* fergusonite YNbO4 (C2/c), Al substituting for Nb, 1 in 4: DFT (r2SCAN) lattice parameter a 7.076 angstrom, cell parameter along the b axis 10.97 angstrom, lattice constant c 5.085 angstrom, average of the 4 shortest interatomic distances from the doping site 1.802 angstrom, relative change in mean atomic volume -0.833 %
* Zr4RuRh3 (Amm2): hybrid DFT (HSE06) enthalpy of formation -1.0 eV atom⁻¹
* Mg3Au2In(110) surface (P4/mmm), 9.4 Å thick film: hybrid DFT (HSE06) vacuum work function 4.1 eV
* Au3InGaSn (P21/m), neutral vacant Au site (Va_Au) (next to 3 Au, 3 Ga, 3 In and 1 Sn), 24-atom supercell, referenced to the pure elements: r2SCAN+SOC (remark: doubtful: it includes the strain energy of another functional's geometry) ΔE_f 1.0 eV
* K2Li2ThS4(010) surface (C2/m), 8.2 Å thick film: DFT (r2SCAN) E_vac − E_VBM 4.5 eV
* Ra2MgSb2 (Ibam), Ge substituting for Sb, 1 in 12: hybrid DFT (HSE06) lattice parameter a 7.599 angstrom, cell parameter along the b axis 14.65 angstrom, lattice constant c 7.184 angstrom, average of the 2 shortest interatomic distances from the doping site 2.785 angstrom, relative change in mean atomic volume -0.623 %
* Ag2HgGeS4 (I-4): PBEsol+D3(BJ) (remark: doubtful) hole effective mass (harmonic mean over directions) 0.962 m₀
* WTiO4 (I41md), (110) surface, 11.9 Å film: hybrid DFT (HSE06) DOS within ~0.2 eV of E_F 0.297 states/eV per atom
* Mg4AuSn (R-3m), neutral O interstitial, 24-atom cell: DFT (r2SCAN) DOS within ~0.4 eV of E_F 0.364 states/eV per atom
* IrCo4Al5(010) surface (Cmmm), 10.1 Å thick film: DFT (LDA) (remark: doubtful: it includes the strain energy of another functional's geometry) surface formation energy 2.7 J/m²
* GeS2 (Fdd2), In-on-Ge substitution (In_Ge) (site 1 of 2), 1/12 substitution: hybrid DFT (HSE06) (remark: doubtful: it includes the strain energy of another functional's geometry) substitution energy 1.4 eV
* LaPd4Ag2 (I4/mmm): DFT (r2SCAN) DOS within ~0.4 eV of E_F 0.368 states/eV per atom
* MnNiSn(11-20) surface (P63/mmc), 4.3 Å thick film: r2SCAN+rVV10 surface formation energy 1.3 J/m²
* Cd5ZnS2Se4 (Cm), neutral Se-on-S antisite (Se_S) (site 2 of 2), 36-atom supercell, referenced to the pure elements: DFT (r2SCAN) ΔE_f 0.2 eV
* Ir2Zn2B (P4/mbm), neutral vacant Zn site (Va_Zn), 40 atoms per supercell: SOGGA DOS within ~0.4 eV of E_F 0.341 states/eV per atom
* ordered RhIn0.125Ga0.125Al0.75 (I4/mmm): DFT (r2SCAN) mass density 8.866 g/cc, nearest-neighbor distance averaged over all atoms 2.586 angstrom, lattice parameter a 6.028 angstrom, lattice constant c 12.06 angstrom, mean interatomic distance between gallium and its 8 nearest neighbouring atoms 2.593 angstrom, mean interatomic distance between indium and its 8 nearest neighbouring atoms 2.668 angstrom
* Hf3ZrN (Pm-3m): DFT (r2SCAN) B_0 148 GPa
* ordered Cd0.8Hg0.2S0.8Se0.2 (R3m): DFT-PBEsol m_e* 0.06 m₀
* RhPtAl2 (Cmmm), neutral Rh-on-Pt antisite (Rh_Pt), 32-atom supercell, referenced to the pure elements: DFT-PBEsol ΔE_f -0.2 eV
* orthorhombic MgSiN2, B-on-Si substitution (B_Si), 1/8 substitution: MACE-MPA-0+D3(BJ) (machine-learned potential) substitution energy 2.8 eV
* BaGa2Ge2 (Cmcm), neutral vacant Ba site (Va_Ba), 30-atom supercell, referenced to the pure elements: DFT (r2SCAN) ΔE_f 3.1 eV
* Zr2TiAl (Fm-3m): DFT-PBEsol DOS within ~0.2 eV of E_F 1.253 states/eV per atom, avg. Fermi velocity v_F 2.049 10⁵ m/s, spin polarisation of the electronic states near the Fermi level 14.23 %, maximum spin magnetic moment on a single atom 1.086 μ_B
* NbCoAl (Amm2): PBEsol+DMFT largest local d moment surviving at long times in the paramagnet 0.223 μ_B, largest instantaneous d-shell magnetic moment 1.752 μ_B
* CoPd5(100) surface (Cmmm), 5.7 Å thick film: DFT-PBEsol DOS within ~0.2 eV of E_F 1.466 states/eV per atom, spin polarisation of the electronic states near the Fermi level -50.07 %, maximum spin magnetic moment on a single atom 2.237 μ_B